According to r2SCAN, for one domain at 0 K, SrAlSiH [P3m1] has an unsigned longitudinal piezoelectric modulus d in the c direction of 8.8 pC/N.
At the r2SCAN+rVV10 level, rock-salt CsI shows a mass per unit volume of 3.82 g/cm3, an E_compound − E_competing phases of 41 meV per atom and an atomisation energy per atom of 2.88 eV/atom. When CsI (CsCl type, Pm-3m) is measured, the density is 4.51 g/cm³. When CsI (Pm-3m) is measured, the cohesive energy is 534 kJ/mol, or 2.77 eV per atom (heats of formation).
According to r2SCAN+rVV10, orthorhombic CsPbCl3 [Pnma] has a mass per unit volume of 4.29 g/cm3, an E_compound − E_competing phases of 10 meV per atom and an atomisation energy per atom of 3.39 eV/atom. In the lab, it shows a density of 4.24 g/cm³ (orthorhombic, 298 K).
According to DFT (r2SCAN), Cs3Rh6Bi2As4 [I4mm] has a transport spin polarisation Pt (negative for minority spin) of 0.0 %, a lowest plasma frequency ωp along any direction of 1.00 eV, a ħω_p (largest principal component) of 3.64 eV, an electron mean free path–resistivity product λρ_0 of 30.3 10⁻¹⁶ Ω m², a ρλ along the best axis of 21.0 10⁻¹⁶ Ω m² and a ρλ along the worst axis of 263.0 10⁻¹⁶ Ω m².